With GGA-PBEsol, we obtain for Zn substituting for In in Ti3Cu4In (P4/mmm) (1 in 4) a substitutional energy of -0.06 eV. Calculations on Al2EuGe2(11-20) (P-3m1, no. 164) (4.2 Å thick film) with HSE12 (remark: doubtful) yield an electron affinity χ of 3.51 eV. With r²SCAN+SOC, we obtain for Ca substituting for La in LaCu2Zn4 (I4/mmm) (1 in 4) a substitutional energy of 0.11 eV. With r²SCAN, we obtain for SnPt4Sc5(110) (P4/mmm, no. 123) (9.2 Å thick film) a mean nearest-neighbour (NN) spacing of 2.781 angstrom, a distance between the top and bottom atomic planes of the slab of 7.186 angstrom and a smallest interatomic separation of 2.628 angstrom. With HSE, we obtain for Zn2BeTe3(11-20) (P3m1, no. 156) (4.2 Å thick film) an electron affinity χ of 2.66 eV. Calculations on a neutral Cu vacancy (V_Cu) (3-fold site) in Cu2MnTeO6 (R3, no. 146) (periodic cell with 40 atoms) with N12 yield a total spin magnetic moment of the cell of 4.995 Bohr magnetons and a highest spin magnetic moment among all atomic sites of 2.488 Bohr magnetons. With HSE, we obtain for SnRuSe(100) (P21/c, no. 14) (11.8 Å thick film) a calculated Eg (direct) of 0.196 eV. Calculations on a neutral Sn-on-Zn antisite defect (Sn_Zn) (next to 2 Sn and 2 Zn) in Sn3Zn5Sr2 (P4mm, no. 99) (periodic cell with 30 atoms) with LDA yield a density of states N(E) averaged over approximately EF ± 0.4 eV of 0.278 states/eV per atom. With v2-sregTM, we obtain for Au2Ca4Sr (P21/m, no. 11) a density of states N(E) averaged over approximately EF ± 0.4 eV of 0.829 states/eV per atom. With rev-vdW-DF2, we obtain for Ga2In6Ba (P4/mmm, no. 123) (remark: doubtful: it includes the strain energy of another functional's geometry) a heat of formation of -0.18 eV/atom. With TASK, we obtain for a neutral Al vacancy (V_Al) in Al2GaInN4 (I-42m, no. 121) (periodic cell with 32 atoms) a total spin magnetic moment of the cell of 1 Bohr magnetons and a highest spin magnetic moment among all atomic sites of 0.213 Bohr magnetons. Calculations on InGaAl6As6BiSb (Cm) with r²SCAN yield an atomic volume of 25.4 Å³ per atom. Calculations on SrCaMg8Ge6 (I4/mmm) with vdW-DF3-opt1 (remark: doubtful: it includes the strain energy of another functional's geometry) yield a mixing energy relative to SrMg4Ge3 and CaMg4Ge3 in the P4/mmm structure of 1.104 meV atom⁻¹. Calculations on the (10-10) surface of Ba2TiMnSe6 (P-3m1) (6.0 Å film) with PBEsol+DMFT (remark: not the ground state) yield a largest lasting magnetic moment of any d shell in the paramagnetic regime of 2.948 Bohr magnetons and a maximum equal-time d-shell moment of 3.219 Bohr magnetons. With HSE, we obtain for SnNiPd(010) (P21/m, no. 11) (9.4 Å thick film) a density of states N(E) averaged over approximately EF ± 0.2 eV of 0.387 states/eV per atom. Calculations on the (11-20) surface of MgZn3Se3Te (R3m) (4.1 Å film) with HISS+SOC yield an ionization potential of 6.64 eV. Calculations on the (11-20) surface of SrMg2Pt (R3m) (13.8 Å film) with optB88-vdW (remark: doubtful) yield a density of states N(E) averaged over approximately EF ± 0.2 eV of 0.521 states/eV per atom. Calculations on a neutral Fe-on-Pt antisite in Fe3Pt (Pm-3n) (32-atom cell) with GGA-PBEsol yield a density of states N(E) averaged over approximately EF ± 0.4 eV of 0.834 states/eV per atom, an electron spin polarization in an energy window around EF of -38.91 %, a total spin magnetic moment of the cell of 69.85 Bohr magnetons and a highest spin magnetic moment among all atomic sites of 2.748 Bohr magnetons. With PET-OMat-S (machine-learned potential), we obtain for the neutral Xe interstitial (Xe_i) in Au2NiSb6 (P-31m, no. 162) (27-atom supercell, elemental reference states) a defect formation energy of 2.81 eV. With LAK, we obtain for N substituting for S (site 1 of 3) in BaCaGeS4 (P21/m) (1 in 16) a total spin magnetic moment of the cell of 1 Bohr magnetons and a highest spin magnetic moment among all atomic sites of 0.588 Bohr magnetons. With r²SCAN+D3(BJ), we obtain for TiNb3S8 (P-3m1) an atomic volume of 19.2 Å³ per atom. Calculations on a nanosheet of GaInS2 (Cm, no. 8) (1-layer-thick film) with HSE03 yield a calculated energy band gap of 2.53 eV. Calculations on a nanosheet of Pt3SnS8 (P2/m, no. 10) (thickness of 3 layers) with HLE17 yield an electron affinity χ of 6.15 eV. Calculations on a neutral Re-on-Si antisite defect (Re_Si) (6-fold site) in ReTaSi (P31m, no. 157) (27-atom supercell, elemental reference states) with HSE (remark: doubtful: it includes the strain energy of another functional's geometry) yield a defect formation energy of 2.73 eV. Calculations on GaInSe3 (Cmc21, no. 36) with rVV10 yield a hole conductivity effective mass (directional harmonic mean) of 0.570 m_e, a G_VRH of 11.32 GPa, an E_VRH of 30.64 GPa and a Poisson's ratio νH in the Hill approximation of 0.353. Calculations on a Sn-for-Si substitution (Sn_Si) in Al3PdSc3Si2 (P31m, no. 157) (substituted fraction x = 1/6) with AM05 (remark: doubtful: it includes the strain energy of another functional's geometry) yield a substitutional energy of 0.91 eV. With r²SCAN, we obtain for a S-for-N substitution (S_N) in PdMn7N2 (P4/mmm, no. 123) (substituted fraction x = 1/8) an a of 4.049 angstrom, a c lattice constant of 8.068 angstrom, a mean dopant–neighbour distance over the 6 closest atoms of 2.196 angstrom and a ΔV_atom/V_atom of 3.834 %. Calculations on a neutral La-on-Pd antisite defect (La_Pd) in Pd2LaO4 (I41/a, no. 88) (28-atom supercell, elemental reference states) with GGA-PBEsol yield a defect formation energy of -5.73 eV. Calculations on α-niobium subcarbide (Pnma, no. 62) with HISS yield a density of states N(E) averaged over approximately EF ± 0.4 eV of 0.187 states/eV per atom. With r²SCAN+rVV10, we obtain for a Fe-for-vanadium substitution (Fe_V) (site 3 of 3) in RhV3Ta4 (P4/mmm, no. 123) (substituted fraction x = 1/12) a density of states N(E) averaged over approximately EF ± 0.4 eV of 0.958 states/eV per atom. Calculations on the (11-20) surface of Hf4AlC2Te (P-6m2) (6.7 Å film) with GGA-PBEsol yield a density of states N(E) averaged over approximately EF ± 0.2 eV of 0.605 states/eV per atom. Calculations on CaIrP (P213) with HSE (remark: doubtful: it includes the strain energy of another functional's geometry) yield a heat of formation of -1.10 eV/atom.